Calculated properties

Bi5 O12 Rh2 (space group #12)
functional: r²SCAN
G-modulus: 52 GPa
tensile modulus: 139 GPa

LaCu3Cr4O12 (space group Im-3)
functional: r2SCAN+U
bulk modulus K: 223 GPa

N2 Sc3 Si1 (space group #194)
functional: r²SCAN
V/N: 14 A^3/atom

Ba2 Hf1 S4 (space group #139), (001) facet
functional: r²SCAN
surface energy per unit area: 0.4 J/m^2

Mo6 Nb1 (space group #166), (10-10) facet
functional: r²SCAN
work function φ: 4.0 eV

MgTa2O6 (space group P42/mnm)
functional: r2SCAN with the gap of HSE06, with independent particles
highest principal refractive index n_max (633 nm): 2.20

Cd1 K4 O3 (space group #9)
functional: r²SCAN
V/N: 22 A^3/atom

gamma-TiH (space group #131)
functional: r²SCAN
E_form: -0.4 eV per atom

Sb3 Zr2 (space group #148)
functional: r²SCAN
V/N: 28 A^3/atom

La1 Nb2 O7 Rb1 (space group #74)
functional: r²SCAN
ε_elec from r2SCAN: 4.15

C2 In2 Nb1 Ti3 (space group #156)
functional: r²SCAN
E_form: -0.7 eV per atom

Ga3 Pd5 (space group #55)
functional: r²SCAN
r2SCAN resistivity of a square wire of width 8 nm at 300 K, including any spin-orbit correction: 46.1 uOhm cm
Drude relaxation time at 300 K (r2SCAN, with any spin-orbit correction): 10.3 fs
phonon-limited resistivity at 77 K from the Ziman formula (r2SCAN, including any spin-orbit correction): 6.75 uOhm cm
ħω_p (r2SCAN, incl. any SOC correction): 3.72 eV
phonon-limited TCR at 300 K (r2SCAN, including any SOC correction): 0.348 % per K
ratio of worst-direction to best-direction resistivity in r2SCAN, after any SOC correction: 1.29